Compound; Symmetry; Theory; Mean density of states in a window of roughly ±0.4 eV centred on EF [states/eV per atom]
Cr2B; I4/mcm; WC; 0.830